Calculated properties

We ran PBEsol + Kubo-Greenwood on hafnium atoms randomly occupying rhodium lattice sites in Rh [Fm3̄m] (concentration of 12.0 per 100 host sites, no thermal vibrations, isotropic average) and found that its residual resistivity ρ0 is 38.3 uOhm cm and its specific residual resistivity of the defects ρ0/c is 3.2 μΩ cm per % of sites.
When chlorine atoms randomly occupying copper lattice sites in Cu [Fm3̄m] (concentration of 5.8 per 100 host sites, no thermal vibrations, isotropic average) is calculated with r2SCAN + Kubo-Greenwood on PBEsol geometries, the residual resistivity ρ0 is 51.9 uOhm cm and the specific residual resistivity of the defects ρ0/c is 9.0 μΩ cm per % of sites.
We ran LDA + Kubo-Greenwood on PBEsol geometries on aluminum atoms randomly occupying silicon lattice sites in NiSi [Pnma] (24% of Si sites, equivalent to 12.0 per 100 total lattice sites, no thermal vibrations, isotropic average) (remark: over 15% unsure, as the sampled cells differ; the extrapolation to zero broadening is over 20% unsure; a cell changed shape, which a film might not allow) and found that its residual resistivity ρ0 is 20.2 uOhm cm and its specific residual resistivity of the defects ρ0/c is 1.7 μΩ cm per % of sites.
We ran PBEsol + Kubo-Greenwood on copper atoms randomly occupying nickel lattice sites in NiAl [Pm3̄m] (50% of Ni sites, equivalent to 25.0 per 100 total lattice sites, no thermal vibrations, isotropic average) and found that its residual resistivity ρ0 is 7.0 uOhm cm and its specific residual resistivity of the defects ρ0/c is 0.28 μΩ cm per % of sites.
When amorphous Ti₄₈Si₁₂C₄₀ (a-Ti₄₈Si₁₂C₄₀) (static configuration from a melt quench) is calculated with r2SCAN + Kubo-Greenwood on PBEsol geometries (remark: this method missed its lab check on glasses; some light atoms bonded to each other; a learned potential made the glass), the residual resistivity is 235 uOhm cm.
We ran PBEsol + Kubo-Greenwood on magnesium atoms randomly occupying aluminum lattice sites in IrAl [Pm3̄m] (50% of Al sites, equivalent to 25.0 per 100 total lattice sites, no thermal vibrations, isotropic average) (remark: unreliable and perhaps mostly an artifact, as the method gives even the perfect crystal a sizable resistivity; spin-orbit coupling, which is left out, would probably raise it) and found that its residual resistivity ρ0 is 5.8 uOhm cm and its specific residual resistivity of the defects ρ0/c is 0.23 μΩ cm per % of sites.
We ran PBEsol + Kubo-Greenwood on sulfur atoms randomly occupying tungsten lattice sites in W [Im3̄m] (concentration of 3.0 per 100 host sites, no thermal vibrations, isotropic average) (remark: spin-orbit coupling, which is left out, would probably raise it) and found that its residual resistivity ρ0 is 34.3 uOhm cm and its specific residual resistivity of the defects ρ0/c is 11 μΩ cm per % of sites.
When argon atoms randomly occupying tantalum lattice sites in Ta [Im3̄m] (concentration of 3.0 per 100 host sites, no thermal vibrations, isotropic average) is calculated with PBEsol + Kubo-Greenwood (remark: many defects may have changed form on relaxing), the residual resistivity ρ0 is 22.5 uOhm cm and the specific residual resistivity of the defects ρ0/c is 7.5 μΩ cm per % of sites.
We ran LDA + Kubo-Greenwood on PBEsol geometries on argon atoms randomly occupying ruthenium lattice sites in Ru [P6₃/mmc] (concentration of 3.1 per 100 host sites, no thermal vibrations, isotropic average) and found that its residual resistivity ρ0 is 32.3 uOhm cm and its specific residual resistivity of the defects ρ0/c is 10 μΩ cm per % of sites.
When amorphous Ti48C12N40 (melt-quenched, atoms at rest) is calculated with r2SCAN + Kubo-Greenwood on PBEsol geometries (remark: this method missed its lab check on glasses; some light atoms bonded to each other; a learned potential made the glass), the residual resistivity is 294 uOhm cm.
When gallium atoms randomly occupying iridium lattice sites in Ir [Fm3̄m] (concentration of 2.9 per 100 host sites, no thermal vibrations, isotropic average) is calculated with r2SCAN + Kubo-Greenwood on PBEsol geometries, the residual resistivity ρ0 is 11.2 uOhm cm and the specific residual resistivity of the defects ρ0/c is 3.9 μΩ cm per % of sites.
We ran r2SCAN + Kubo-Greenwood on PBEsol geometries on molybdenum atoms randomly occupying titanium lattice sites in TiSi₂ [Fddd] (36% of Ti sites, equivalent to 11.9 per 100 total lattice sites, no thermal vibrations, isotropic average) and found that its residual resistivity ρ0 is 112 uOhm cm and its specific residual resistivity of the defects ρ0/c is 9.4 μΩ cm per % of sites.
When amorphous Ir₄₅Ta₃₀N₂₅ (a-Ir₄₅Ta₃₀N₂₅) (static configuration from a melt quench) is calculated with r2SCAN + Kubo-Greenwood on PBEsol geometries (remark: this method missed its lab check on glasses; a learned potential made the glass), the residual resistivity is 249 uOhm cm.
When randomly located fluorine interstitial defects (F_i) in Al₃Sc [Pm3̄m] (concentration of 12.0 per 100 host sites, no thermal vibrations, isotropic average) is calculated with LDA + Kubo-Greenwood on PBEsol geometries (remark: not checked against measurements; the interstitials may not be on their most stable site; not fully relaxed), the residual resistivity ρ0 is 120 uOhm cm and the specific residual resistivity of the defects ρ0/c is 10 μΩ cm per % of sites.
We ran LDA + Kubo-Greenwood on PBEsol geometries on anti-site disordering in Ni₃Al [Pm3̄m] (S = 0.90 on a scale from 0 (random) to 1 (ordered), ferromagnetic start, static atoms, directional average, majority and minority spin currents in parallel) (remark: not checked against measurements; spin mixing could raise it; spin-orbit coupling, which is left out, would probably raise it; functionals differ widely on it; any ferromagnetism of this host is weak, and may not be real) and found that its residual resistivity ρ0 is 54.2 uOhm cm.
When randomly placed Mg atoms on Al sites in CuAl2 [I4/mcm] (6.2 per 100 lattice sites, or 9% of the Al sites, atoms at rest, averaged over directions) is calculated with LDA + Kubo-Greenwood on PBEsol geometries, the residual resistivity ρ0 is 11.0 uOhm cm and the specific residual resistivity of the defects ρ0/c is 1.8 μΩ cm per % of sites.
When amorphous Mo₄₅Si₃₀O₂₅ (a-Mo₄₅Si₃₀O₂₅) (static configuration from a melt quench) is calculated with r2SCAN + Kubo-Greenwood on PBEsol geometries (remark: this method missed its lab check on glasses; its elements have begun to separate, so it may depend on the cell's size; a learned potential made the glass), the residual resistivity is 297 uOhm cm.
When fluorine atoms randomly occupying rhodium lattice sites in RhAl [Pm3̄m] (24% of Rh sites, equivalent to 11.8 per 100 total lattice sites, no thermal vibrations, isotropic average) is calculated with PBEsol + Kubo-Greenwood (remark: the lattice partly rebuilt itself on relaxing), the residual resistivity ρ0 is 172 uOhm cm and the specific residual resistivity of the defects ρ0/c is 15 μΩ cm per % of sites.
When randomly located oxygen interstitial defects (O_i) in VSi₂ [P6₂22] (12.2 defects per 100 lattice sites, initialized ferromagnetically, no phonons, orientationally averaged, Mott two-current model without spin mixing) is calculated with r2SCAN + Kubo-Greenwood on PBEsol geometries (remark: not checked against measurements; spin mixing could raise it; the true value may be far higher, owing to localization; the host has few or slow carriers, so it may be off severalfold; some moments ended antiparallel, which may not be the lowest order; the interstitials may not be on their most stable site; another site could change it twofold or more; this functional tends to overestimate metals' moments), the residual resistivity ρ0 is 384 uOhm cm and the specific residual resistivity of the defects ρ0/c is 32 μΩ cm per % of sites.
We ran r2SCAN + Kubo-Greenwood on PBEsol geometries on randomly located boron interstitial defects (B_i) in Co [P6₃/mmc] (6.2 defects per 100 lattice sites, initialized ferromagnetically, no phonons, orientationally averaged, Mott two-current model without spin mixing) (remark: not checked against measurements; spin mixing could raise it; functionals differ widely on it; many defects may have changed form on relaxing; not fully relaxed; this functional tends to overestimate metals' moments) and found that its residual resistivity ρ0 is 34.7 uOhm cm and its specific residual resistivity of the defects ρ0/c is 5.6 μΩ cm per % of sites.
When argon atoms randomly occupying cobalt lattice sites in CoSi₂ [Fm3̄m] (9% of Co sites, equivalent to 2.9 per 100 total lattice sites, no thermal vibrations, isotropic average) is calculated with r2SCAN + Kubo-Greenwood on PBEsol geometries (remark: many defects may have changed form on relaxing), the residual resistivity ρ0 is 91.5 uOhm cm and the specific residual resistivity of the defects ρ0/c is 32 μΩ cm per % of sites.
We ran r2SCAN + Kubo-Greenwood on PBEsol geometries on amorphous Ta₅₄Ti₃₆N₁₀ (a-Ta₅₄Ti₃₆N₁₀) (static configuration from a melt quench) (remark: this method missed its lab check on glasses; a learned potential made the glass) and found that its residual resistivity is 152 uOhm cm.
When chlorine atoms randomly occupying silicon lattice sites in NiSi₂ [Fm3̄m] (18% of Si sites, equivalent to 12.1 per 100 total lattice sites, no thermal vibrations, isotropic average) is calculated with PBEsol + Kubo-Greenwood (remark: the lattice partly rebuilt itself on relaxing; a cell changed shape, which a film might not allow), the residual resistivity ρ0 is 208 uOhm cm and the specific residual resistivity of the defects ρ0/c is 17 μΩ cm per % of sites.
When amorphous Ti₃₆Si₅₄O₁₀ (a-Ti₃₆Si₅₄O₁₀) (static configuration from a melt quench) is calculated with r2SCAN + Kubo-Greenwood on PBEsol geometries (remark: this method missed its lab check on glasses; glasses richer in Si come out far too low; not fully relaxed; a learned potential made the glass), the residual resistivity is 196 uOhm cm.
We ran r2SCAN + Kubo-Greenwood on PBEsol geometries on amorphous Mo₆₀Si₁₅C₂₅ (a-Mo₆₀Si₁₅C₂₅) (static configuration from a melt quench) (remark: this method missed its lab check on glasses; some light atoms bonded to each other; a learned potential made the glass) and found that its residual resistivity is 163 uOhm cm.
When molybdenum atoms randomly occupying silicon lattice sites in MoSi₂ [I4/mmm] (Mott two-current model, 5.8 in every 100 lattice sites, equivalent to 9% of Si sites, spins initialized ferromagnetically, lattice vibrations neglected, direction-averaged) is calculated with r2SCAN + Kubo-Greenwood on PBEsol geometries (remark: the true value may be far higher, owing to localization; the host has few or slow carriers, so it may be off severalfold; run without spin, though such a defect may be magnetic; this functional tends to overestimate metals' moments; relaxed without spin), the residual resistivity ρ0 is 436 uOhm cm and the specific residual resistivity of the defects ρ0/c is 75 μΩ cm per % of sites.
When amorphous Ir50Ti50 (melt-quenched, atoms at rest) is calculated with r2SCAN + Kubo-Greenwood on PBEsol geometries (remark: this method missed its lab check on glasses; a learned potential made the glass), the residual resistivity is 205 uOhm cm.
We ran r2SCAN + Kubo-Greenwood on PBEsol geometries on silver atoms randomly occupying aluminum lattice sites in Al [Fm3̄m] (concentration of 2.9 per 100 host sites, no thermal vibrations, isotropic average) and found that its residual resistivity ρ0 is 2.9 uOhm cm and its specific residual resistivity of the defects ρ0/c is 1.0 μΩ cm per % of sites.
When amorphous Ta₄₈C₁₂N₄₀ (a-Ta₄₈C₁₂N₄₀) (static configuration from a melt quench) is calculated with r2SCAN + Kubo-Greenwood on PBEsol geometries (remark: this method missed its lab check on glasses; the true value may be far higher, owing to localization; some light atoms bonded to each other; a learned potential made the glass), the residual resistivity is 313 uOhm cm.
When platinum atoms randomly occupying molybdenum lattice sites in Mo [Im3̄m] (concentration of 3.0 per 100 host sites, no thermal vibrations, isotropic average) is calculated with PBEsol + Kubo-Greenwood, the residual resistivity ρ0 is 19.3 uOhm cm and the specific residual resistivity of the defects ρ0/c is 6.4 μΩ cm per % of sites.
We ran r2SCAN + Kubo-Greenwood on PBEsol geometries on amorphous Ti₅₄Si₃₆O₁₀ (a-Ti₅₄Si₃₆O₁₀) (static configuration from a melt quench) (remark: this method missed its lab check on glasses; a learned potential made the glass) and found that its residual resistivity is 214 uOhm cm.